HSE06 on r2SCAN geometries run on amorphous InGaO_x (In/Ga = 1/2), Ga atom (bonded to 5 O; 2.34 Å from the defect) at interstitial H (charge +1; as a hydroxyl; nearest metals Ga at 2.3 Å, Ga at 2.4 Å, In at 2.5 Å, Ga at 3.0 Å and In at 3.0 Å) (remark: such values missed their lab check; a learned potential made the glass) finished: C_Q (e²qQ/h) of ⁷¹Ga = 15.9 MHz